DFT results

[SCAN] FeRh2Ga3 (P4/mmm), same cell size and shape as FeRh2Al3: near-Fermi-level density of states (DOS, window half-width ≈ 0.2 eV) = 0.262 states/eV per atom